DFT results

YCo3B2 (P6/mmm)
functional: r2SCAN
crystallographic density Dx: 7.42 g cm⁻³
E_coh: 5.52 eV atom⁻¹
Fermi-level density of states: 0.321 per eV per atom